The complex formed by Al at the Si position and F in an interstitial position in 4H-SiC (in its lowest form at each charge) was studied in HSE06 (remark: not checked against measurements), where its minimum principal component of the elastic dipole tensor for q = 0 (positive = expansive) equals 11.9 eV, its middle principal value of the elastic dipole tensor P_ij at q = 0 (positive = expands the crystal) equals 12.4 eV and its largest principal value of the elastic dipole tensor in charge state 0 (positive for lattice expansion) equals 30.5 eV. The complex formed by Y at the Hf position and F in an interstitial position in monoclinic HfO2 (P21/c, monoclinic) (in its lowest form at each charge) was studied in DD-r²SCAN (remark: not checked against measurements), where its minimum principal component of the elastic dipole tensor, charge state -2, Fermi level at the valence band maximum (positive for expansion) equals 10.0 eV, its median eigenvalue of P_ij for q = -2 and E_F = E_v (positive = lattice expansion) equals 14.0 eV and its most positive principal value of the elastic dipole tensor for charge state -2, Fermi level pinned at the VBM (positive for an expansive defect) equals 19.5 eV.